We ran learned potential, on a structure that it relaxed and DFT didn't on HfTi₃Si₄(210) surface (space group No. 6) (slab: large) and found that its adsorption energy of H by a learned potential, on a structure that it relaxed and DFT didn't is -0.13 eV. We ran learned potential, on a structure that it relaxed and DFT didn't on the (110) surface of Fe3Te4 (space group C2/c) (slab: large) and found that its adsorption energy of H by a learned potential, on a structure that it relaxed and DFT didn't is 0.34 eV. We ran learned potential, on a structure that it relaxed and DFT didn't on manganese(II) pyroarsenate(110) surface (space group No. 15) (slab: large) and found that its adsorption energy of H by a learned potential, on a structure that it relaxed and DFT didn't is 0.34 eV. We ran learned potential, on a structure that it relaxed and DFT didn't on Nb₄P₂N₃(0001) surface (space group No. 164) (slab: large) and found that its adsorption energy of H by a learned potential, on a structure that it relaxed and DFT didn't is -0.05 eV, its adsorption energy of OH by a learned potential, on a structure that it relaxed and DFT didn't is -0.13 eV and its adsorption energy of H less that of OH by a learned potential, on a structure that it relaxed and DFT didn't is 0.07 eV.